Calculated properties

harmonic transition-state theory on rev-vdW-DF2 run on dissociation of Mo(NH2)(PF3)2* into Mo(NH2)(PF3)* and PF3* on Mo/N-terminated β-Mo2N(001) (remark: this method missed its lab check on barriers; an earlier saddle may be higher; only an estimate, as no saddle converged) finished: log₁₀ of the forward rate constant kf (s⁻¹) at 200 °C = 11.6, log₁₀ of the forward rate constant kf (s⁻¹) at 300 °C = 12.0, log₁₀ of the forward rate constant kf (s⁻¹) at 400 °C = 12.3, log10 of the site-normalized backward rate constant in s⁻¹ at unit coverages, 300 °C = 10.3
harmonic transition-state theory on optB88-vdW//rev-vdW-DF2 run on the reaction CH3CH(CH3)OH* → CH3CH(CH2)OH* + H* on Ru(0001) precovered with 2.0 CH2CHCHCH2 per nm², 1.02 nm² cell (remark: the same calculation in rev-vdW-DF2 missed its lab check on clean surfaces' barriers; may be too fast, as any rise to the separated fragments isn't counted) finished: log₁₀ of the forward rate constant kf (s⁻¹) at 200 °C = 4.3, log₁₀ of the forward rate constant kf (s⁻¹) at 300 °C = 5.7, log₁₀ of the forward rate constant kf (s⁻¹) at 400 °C = 6.7
harmonic transition-state theory on optB88-vdW//rev-vdW-DF2 run on the reaction cyclo[CH(O)CHCHCHCHCH]* → CHCHCHCHCHCHO* on Rh(100) (remark: the same calculation in rev-vdW-DF2 missed its lab check on barriers) finished: log₁₀ of the forward rate constant kf (s⁻¹) at 200 °C = 3.4, log₁₀ of the forward rate constant kf (s⁻¹) at 300 °C = 5.1, log₁₀ of the forward rate constant kf (s⁻¹) at 400 °C = 6.3, 300 °C reverse rate constant, log10(k/s⁻¹) = 1.7
harmonic transition-state theory on rev-vdW-DF2 run on the reaction TiCpCl3* → TiCl3* + (Cp)* on Al-terminated γ-TiAl(110) precovered with 6.6 H per nm², 1.37 nm² cell (remark: this method missed its lab check on clean surfaces' barriers; the layer rearranges into a lower form than its reference; counts from the reactant's rearranged layer; the top may be too high, as its layer is in a higher form than the reactant's; DFT didn't follow the whole path; may be too fast, as any rise to the separated fragments isn't counted) finished: log₁₀ of the forward rate constant kf (s⁻¹) at 200 °C = 2.8, log₁₀ of the forward rate constant kf (s⁻¹) at 300 °C = 4.6, log₁₀ of the forward rate constant kf (s⁻¹) at 400 °C = 5.8
harmonic transition-state theory on rev-vdW-DF2 run on the reaction SiCl4* → SiCl3* + Cl* on Si-terminated CoSi2(111) precovered with 3.4 acac per nm², 1.49 nm² cell, acac: acetylacetonate (remark: this method missed its lab check on clean surfaces' barriers; the surface itself rearranges; the layer rearranges into a lower form than its reference; the layer has a lower arrangement that the search missed; the barrier may be too high, as the path starts above the reactants' lowest state; counts from the reactant's rearranged layer; the top may be too high, as its layer is in a higher form than the reactant's; the barrier may be too low, as DFT didn't follow the whole path; may be too fast, as any rise to the separated fragments isn't counted) finished: log₁₀ of the forward rate constant kf (s⁻¹) at 200 °C = 1.4, log₁₀ of the forward rate constant kf (s⁻¹) at 300 °C = 3.5, log₁₀ of the forward rate constant kf (s⁻¹) at 400 °C = 5.0
harmonic transition-state theory on rev-vdW-DF2 run on reaction Ir(EtCp)(CO)2* → Ir(cyclo[C(CHCH3)CHCHCHCH])(CO)2* + H* on Ir(111) precovered with 1.9 (EtCp) per nm², in-plane cell area 1.61 nm² (remark: this method missed its lab check on clean surfaces' barriers; an adsorbate's ring lies on the surface, and has nearly left its metal; may be too fast, as any rise to the separated fragments isn't counted) finished: log₁₀ of the forward rate constant kf (s⁻¹) at 200 °C = 9.6, log₁₀ of the forward rate constant kf (s⁻¹) at 300 °C = 10.3, log₁₀ of the forward rate constant kf (s⁻¹) at 400 °C = 10.7
harmonic transition-state theory on RPBE//rev-vdW-DF2 run on H atom transfer from adsorbed CH3NH2 to the Al-terminated NiAl(100) surface, leaving CH2NH2* finished: log₁₀ of the forward rate constant kf (s⁻¹) at 200 °C = -0.8, log₁₀ of the forward rate constant kf (s⁻¹) at 300 °C = 1.4, log₁₀ of the forward rate constant kf (s⁻¹) at 400 °C = 3.0, log10 of the site-normalized backward rate constant in s⁻¹ at unit coverages, 300 °C = -2.8, log10 of the reactive sticking coefficient at 300 °C = -7.8
harmonic transition-state theory on optB88-vdW//rev-vdW-DF2 run on breakdown of Hf(NH3)I already adsorbed on Hf/N-terminated HfN(100) into HfI* and NH3* (remark: the same calculation in rev-vdW-DF2 missed its lab check on barriers; the saddle is mainly another motion than the bond's breaking) finished: log₁₀ of the forward rate constant kf (s⁻¹) at 200 °C = 4.9, log₁₀ of the forward rate constant kf (s⁻¹) at 300 °C = 6.1, log₁₀ of the forward rate constant kf (s⁻¹) at 400 °C = 7.0, log10 of the site-normalized backward rate constant in s⁻¹ at unit coverages, 300 °C = 7.1
harmonic transition-state theory on optB88-vdW//rev-vdW-DF2 run on reaction W((CH3)3CN)2(N(CH3)2)2* → W((CH3)3CN)(N(CH3)2)2* + (CH3)3CN* on W(110) (remark: the same calculation in rev-vdW-DF2 missed its lab check on barriers) finished: log₁₀ of the forward rate constant kf (s⁻¹) at 200 °C = 8.1, log₁₀ of the forward rate constant kf (s⁻¹) at 300 °C = 9.0, log₁₀ of the forward rate constant kf (s⁻¹) at 400 °C = 9.7, log10 of the site-normalized backward rate constant in s⁻¹ at unit coverages, 300 °C = -6.0, log10 of the reactive sticking coefficient at 300 °C = 0.0
harmonic transition-state theory on rev-vdW-DF2 run on Al(CH3)2Cl* → Al(CH3)2* + Cl* over Al-terminated RuAl(100) in the presence of 2.5 acetylacetonate (acac) per nm², 1.61 nm² cell, acac: acetylacetonate (remark: this method missed its lab check on clean surfaces' barriers; the saddle has no imaginary mode on a rigid slab; may be too fast, as any rise to the separated fragments isn't counted) finished: log₁₀ of the forward rate constant kf (s⁻¹) at 200 °C = 0.4, log₁₀ of the forward rate constant kf (s⁻¹) at 300 °C = 2.4, log₁₀ of the forward rate constant kf (s⁻¹) at 400 °C = 3.8
harmonic transition-state theory on r²SCAN+rVV10//rev-vdW-DF2 run on the reaction CH2C(CH)NH2* → CH2C(CH)NH* + H* on Al/Cu-terminated θ-CuAl2(101) (remark: the same calculation in rev-vdW-DF2 missed its lab check on barriers; the surface itself rearranges) finished: log₁₀ of the forward rate constant kf (s⁻¹) at 200 °C = 1.3, log₁₀ of the forward rate constant kf (s⁻¹) at 300 °C = 3.3, log₁₀ of the forward rate constant kf (s⁻¹) at 400 °C = 4.6
harmonic transition-state theory on optB88-vdW//rev-vdW-DF2 run on the reaction MoH2Cp2* + H* → MoHCp2* + H2* on Mo/Si-terminated tetragonal MoSi2(110) (remark: the same calculation in rev-vdW-DF2 missed its lab check on barriers) finished: log10 of the forward rate constant in s⁻¹ at 200 °C, per site at unit coverages = 7.7, log10 of the forward rate constant in s⁻¹ at 300 °C, per site at unit coverages = 8.5, log10 of the forward rate constant in s⁻¹ at 400 °C, per site at unit coverages = 9.1, log10 of the site-normalized backward rate constant in s⁻¹ at unit coverages, 300 °C = 10.9
harmonic transition-state theory on rev-vdW-DF2 run on Al(CH3)3* → Al(CH3)2* + CH3* on (CH3)3CN/Mo(321) ((CH3)3CN precoverage = 3.0 nm⁻²), in-plane cell area 1.67 nm² (remark: this method missed its lab check on clean surfaces' barriers; it may split as it lands; the layer has a lower arrangement that the search missed; the layer rearranges into a higher form than its reference, and a lower one may exist; the search may have missed a lower arrangement of the layer; may be too fast, as any rise to the separated fragments isn't counted) finished: log₁₀ of the forward rate constant kf (s⁻¹) at 200 °C = 10.5, log₁₀ of the forward rate constant kf (s⁻¹) at 300 °C = 10.9, log₁₀ of the forward rate constant kf (s⁻¹) at 400 °C = 11.2
harmonic transition-state theory on RPBE//rev-vdW-DF2 run on H elimination from adsorbed AlH2(acac), giving adsorbed AlH(acac) and H, on Pt(111), acac: acetylacetonate (remark: the saddle is mainly another motion than the bond's breaking; the reactant is unbound in this method, so this means little) finished: log₁₀ of the forward rate constant kf (s⁻¹) at 200 °C = 10.8, log₁₀ of the forward rate constant kf (s⁻¹) at 300 °C = 11.1, log₁₀ of the forward rate constant kf (s⁻¹) at 400 °C = 11.3
harmonic transition-state theory on optB88-vdW//rev-vdW-DF2 run on SiHCl3(ads) → SiCl3(ads) + H(ads) on Si-terminated tetragonal WSi2(112), N(CH3)2-precovered at 4.0 nm⁻², in-plane cell area 1.24 nm² (remark: the same calculation in rev-vdW-DF2 missed its lab check on clean surfaces' barriers; the barrier may be too low, as DFT didn't follow the whole path; may be too fast, as any rise to the separated fragments isn't counted) finished: log₁₀ of the forward rate constant kf (s⁻¹) at 200 °C = 4.6, log₁₀ of the forward rate constant kf (s⁻¹) at 300 °C = 6.0, log₁₀ of the forward rate constant kf (s⁻¹) at 400 °C = 7.0, log10 of the reactive sticking coefficient at 300 °C, neglecting site blocking by the layer = -5.8
harmonic transition-state theory on r²SCAN+rVV10//rev-vdW-DF2 run on Ni(CH2CHCH2)2* → Ni(CH2CHCH2)(CH2CCH2)* + H* step on Si-terminated NiSi2(111) at a N(CH3)2 precoverage of 2.6 nm⁻², in-plane cell area 1.15 nm² (remark: the same calculation in rev-vdW-DF2 missed its lab check on clean surfaces' barriers; the barrier may be too low, as DFT didn't follow the whole path; may be too fast, as any rise to the separated fragments isn't counted) finished: log₁₀ of the forward rate constant kf (s⁻¹) at 200 °C = -1.9, log₁₀ of the forward rate constant kf (s⁻¹) at 300 °C = 0.9, log₁₀ of the forward rate constant kf (s⁻¹) at 400 °C = 2.9, log10 of the reactive sticking coefficient at 300 °C, neglecting site blocking by the layer = 0.0
harmonic transition-state theory on rev-vdW-DF2 run on reaction TaHCp2(NH)* + H* → TaCp2(NH)* + H2* on N-terminated ε-TaN(10-11) (remark: this method missed its lab check on barriers; the barrier may be far too high, as the path may not begin at the reactant's lowest pose; the path's real top is probably higher; probably too high; only an estimate, as no saddle converged; a reactant or product has no intact minimum) finished: log10 of the forward rate constant in s⁻¹ at 200 °C, per site at unit coverages = -5.5, log10 of the forward rate constant in s⁻¹ at 300 °C, per site at unit coverages = -1.6, log10 of the forward rate constant in s⁻¹ at 400 °C, per site at unit coverages = 1.1
harmonic transition-state theory on RPBE//rev-vdW-DF2 run on decomposition of adsorbed Al(N(CH3)2)Cl2 to adsorbed AlCl2 and N(CH3)2 on aluminum-terminated Ni2Al3(10-11) finished: log₁₀ of the forward rate constant kf (s⁻¹) at 200 °C = 4.5, log₁₀ of the forward rate constant kf (s⁻¹) at 300 °C = 6.1, log₁₀ of the forward rate constant kf (s⁻¹) at 400 °C = 7.3, log10 of the site-normalized backward rate constant in s⁻¹ at unit coverages, 300 °C = 6.5, log10 of the reactive sticking coefficient at 300 °C = 0.0
harmonic transition-state theory on optB88-vdW//rev-vdW-DF2 run on SiH3Cl* → SiH2Cl* + H* on Si-terminated C54-TiSi2(111) with 5.9 I/nm² preadsorbed, in-plane cell area 1.36 nm² (remark: the same calculation in rev-vdW-DF2 missed its lab check on clean surfaces' barriers; the layer has a lower arrangement that the search missed; the saddle has no imaginary mode on a rigid slab; the surface itself rearranges; the layer rearranges into a higher form than its reference, and a lower one may exist) finished: log₁₀ of the forward rate constant kf (s⁻¹) at 200 °C = 4.0, log₁₀ of the forward rate constant kf (s⁻¹) at 300 °C = 5.1, log₁₀ of the forward rate constant kf (s⁻¹) at 400 °C = 5.9
harmonic transition-state theory on RPBE//rev-vdW-DF2 run on the reaction SiH2I2* → SiHI2* + H* on Si-terminated IrSi(011) (axes b < a < c) precovered with 2.5 CH2CHCH2 per nm², 1.57 nm² cell (remark: it may split as it lands; the reactant is unbound in this method, so this means little) finished: log₁₀ of the forward rate constant kf (s⁻¹) at 200 °C = 3.5, log₁₀ of the forward rate constant kf (s⁻¹) at 300 °C = 5.0, log₁₀ of the forward rate constant kf (s⁻¹) at 400 °C = 6.0
harmonic transition-state theory on rev-vdW-DF2 run on reaction Cu(CF2C(O)CHC(CF3)O)(cod)* → Cu(CF2C(O)CHC(CF3)O)* + cod* on Al/Cu-terminated η2-CuAl(001) (axes b < c < a), cod: 1,5-cyclooctadiene (remark: this method missed its lab check on barriers; only an estimate, as no saddle converged) finished: log₁₀ of the forward rate constant kf (s⁻¹) at 200 °C = 3.5, log₁₀ of the forward rate constant kf (s⁻¹) at 300 °C = 5.1, log₁₀ of the forward rate constant kf (s⁻¹) at 400 °C = 6.3, log10 of the site-normalized backward rate constant in s⁻¹ at unit coverages, 300 °C = 1.0
harmonic transition-state theory on optB88-vdW//rev-vdW-DF2 run on the reaction CoCp(CO)2* → Co(cyclo[CCHCHCHCH])(CO)2* + H* on Co/Si-terminated CoSi(100) precovered with 6.4 Cl per nm², 1.56 nm² cell (remark: the same calculation in rev-vdW-DF2 missed its lab check on clean surfaces' barriers; the surface itself rearranges; the layer rearranges into a higher form than its reference, and a lower one may exist; may be too fast, as any rise to the separated fragments isn't counted) finished: log₁₀ of the forward rate constant kf (s⁻¹) at 200 °C = 3.7, log₁₀ of the forward rate constant kf (s⁻¹) at 300 °C = 5.3, log₁₀ of the forward rate constant kf (s⁻¹) at 400 °C = 6.4
harmonic transition-state theory on optB88-vdW//rev-vdW-DF2 run on reaction Co(CH3N(CH3)CH2CHN(CH3)CH3)Cl* → CoCl* + CH3N(CH3)CH2CHN(CH3)CH3* on Co(0001) (remark: the same calculation in rev-vdW-DF2 missed its lab check on barriers; an earlier saddle may be higher) finished: log₁₀ of the forward rate constant kf (s⁻¹) at 200 °C = 5.6, log₁₀ of the forward rate constant kf (s⁻¹) at 300 °C = 6.9, log₁₀ of the forward rate constant kf (s⁻¹) at 400 °C = 7.9
harmonic transition-state theory on RPBE//rev-vdW-DF2 run on the reaction Si2H6* → SiH3SiH2* + H* on Si-terminated TaSi2(10-12) precovered with 7.9 Br per nm², 1.53 nm² cell (remark: the surface itself rearranges; it may split as it lands; the layer has a lower arrangement that the search missed; the saddle has no imaginary mode on a rigid slab; the layer rearranges into a higher form than its reference, and a lower one may exist; may include a further rebuilding of the surface; DFT didn't follow the whole path; the reactant is unbound in this method, so this means little) finished: log₁₀ of the forward rate constant kf (s⁻¹) at 200 °C = -10.4, log₁₀ of the forward rate constant kf (s⁻¹) at 300 °C = -6.8, log₁₀ of the forward rate constant kf (s⁻¹) at 400 °C = -4.3